Calculated properties

* TiCdN2 (Pna21, #33), on the lattice of ZnTiN2: hybrid DFT (HSE06) theoretical Eg^dir 4.114 eV
* C42H24N16Se2 (P-1, #2): rVV10 compression modulus 14 GPa
* full-Heusler Fe2MnSi, +2% biaxial strain in the (001) plane, other dimensions held: DFT (r2SCAN) density of states within about 0.2 eV of the Fermi energy 0.956 states/eV per atom, mean Fermi velocity ⟨vF⟩ 3.052 10⁵ m/s, spin polarization ratio near the Fermi energy -45.71 %, largest atomic spin magnetic moment 2.722 μ_B
* Ta2NaKO6 (Amm2, #38), -1.5% biaxial strain in the (100) plane: SevenNet-0 (machine-learned potential) elastic strain energy 8.579 meV per atom, average in-plane normal stress (+ tensile, − compressive) -7.412 GPa
* AgAu (R-3m, #166): EAM (force field) G_VRH 34.11 GPa, Young's modulus E in the Hill approximation 94.51 GPa, total energy with respect to the I41/amd structure -11.74 meV per atom, Poisson's ratio (Voigt–Reuss–Hill average) 0.386, vL (polycrystal) 3.482 km s⁻¹, S-wave velocity of the polycrystalline material 1.503 km s⁻¹
* Ga3Al3N5P (Pmm2): DFT (PBEsol) reflectivity at 589 nm 18.99 %, refractive index at a wavelength of 589 nm 2.540, extinction coefficient at 589 nm 0.103, refractive index at a wavelength of 193 nm 2.481, extinction coefficient at 193 nm 1.957
* VTaN (P4/nmm, #129): OFR2 atomic volume 11.5 Å³/atom
* Mn2HfSb2 (I4/mmm, #139): DFT (PBEsol) formation energy per atom 0.10 eV/atom
* HgMgS2 (P3m1, #156): hybrid DFT (HSE06) formation energy per atom -0.90 eV/atom
* AlLiNiSc (F-43m, #216): RPA@r2SCAN formation energy per atom -0.43 eV/atom
* magnetite (Fe3O4), +3% shear strain between [110] and [001]: DFT (r2SCAN) (remark: doubtful: the cells may differ in a second way, such as a distortion that only some of them made, so their differences needn't come from the stated change) average nearest-neighbour interatomic distance 1.923 Å, smallest first-neighbour distance of oxygen 1.873 Å, distance from O to its farthest first-shell neighbor 2.058 Å
* As4Se2S3 (C2/c, #15): r2SCAN-L optical transition energy (median) 3.813 eV
* AlRhSr2 (R3m, #160): MS-PBEl formation energy per atom -0.40 eV/atom
* AlLuZnSe4 (I-4, #82): DFT (r2SCAN) compression modulus 33 GPa
* CuNiRh6 (C2/m, #12): DFT (r2SCAN) net spin moment 0.27 μB per atom
* TiMgO3 (R-3, #148), R-3 order with 62% unlike pairs: SCAN+rVV10 (remark: doubtful: it includes the strain energy of another functional's geometry) relative energy taking the R-3 atomic ordering with 25% unlike-species pairs as zero 89.26 meV per atom
* Sb2O5 (Pbam, #55): DFT (r2SCAN) formation energy per atom -1.42 eV/atom; vs experiment: Sb2O5 (C2/c): formation enthalpy = -232 kcal/mol (298 K)
* Sn3CuNd (I4mm, #107): DFT (r2SCAN) (remark: not the ground state) net spin moment 0.72 μB per atom
* GaSe3 (Cmcm, #63): r2SCAN+D3(BJ) ρ 5.527 g/cc, average nearest-neighbour interatomic distance 2.635 Å, lattice constant a 3.699 Å, lattice parameter b 27.02 Å, lattice parameter c 3.687 Å, average nearest-neighbor distance at the 9-coordinate Ga site 3.022 Å
* GaInLa (P63/mmc, #194): PET-OMAD-S (machine-learned potential) compression modulus 54 GPa
* Rb3KIn4P4H4 (R3m): hybrid DFT (HSE06) theoretical Eg^dir 2.176 eV
* SnTiS2Se2 (C2/m, #12): r2SCAN+rVV10 atomic volume 22.8 Å³/atom
* FeBa2O5 (I4mm, #107), spins 120° spiral: DFT (PBEsol) average nearest-neighbour interatomic distance 1.981 Å
* Mn3SnSTe3 (P3m1, #156): DFT (PBEsol) atomic volume 30.3 Å³/atom
* Mo4W5 (I4/mmm, #139), +4.5% uniaxial strain along [110], other dimensions held: DFT (r2SCAN) average nearest-neighbour interatomic distance 2.740 Å, smallest first-neighbour distance of tungsten 2.740 Å, distance from W to its farthest first-shell neighbor 2.825 Å
* Ga2AgPSe2 (I-4m2, #119), +0.5% biaxial strain in the (001) plane: hybrid DFT (HSE06) εzz (z normal to the (001) plane) -0.513 %
* HgI (I4/mmm, #139), at 0.5 GPa: rev-vdW-DF2 hole effective mass mh* harmonically averaged over directions 0.457 m_e
* NiAg2Mn2O6 (R3), at 4 GPa: hybrid DFT (HSE06) lattice constant a 4.971 Å, lattice parameter c 17.24 Å, ρ 6.485 g/cc, average nearest-neighbour interatomic distance 2.011 Å, smallest first-neighbour distance of oxygen 1.884 Å, distance from O to its farthest first-shell neighbor 2.043 Å
* B2PN (I-42d, #122): DFT (PBEsol) hole effective mass mh* harmonically averaged over directions 0.775 m_e, G_VRH 225.2 GPa, Young's modulus E in the Hill approximation 516.2 GPa, elastic modulus C11 494.3 GPa, elastic modulus C12 117.1 GPa
* InVTiC (P63mc, #186): SevenNet-0 (machine-learned potential) formation energy per atom -0.57 eV/atom
* Sn3Hg3Se2Te4 (C2/m), C2/m order with 50% unlike pairs: DFT (r2SCAN) ρ 7.728 g/cc, average nearest-neighbour interatomic distance 2.841 Å, lattice constant a 22.50 Å, lattice parameter b 4.359 Å, lattice parameter c 7.441 Å, ∠(a, c) of the conventional cell 106.8 deg
* C16H12N2O8PtS4 (P-1, #2), at 4 GPa: r2SCAN+D3(BJ) minimum optical phonon frequency ω_min at the Γ point (imaginary modes negative) 71.73 cm⁻¹